Simulation summary

We ran r2SCAN+rVV10 on CmTeCl (P4/nmm) (at 300 K) and found that its lattice thermal conductivity within one 100 nm grain (a) is 3.2 W/(m K), its lattice thermal conductivity within one 100 nm grain (b) is 3.2 W/(m K) and its lattice thermal conductivity within one 100 nm grain (c) is 1.7 W/(m K).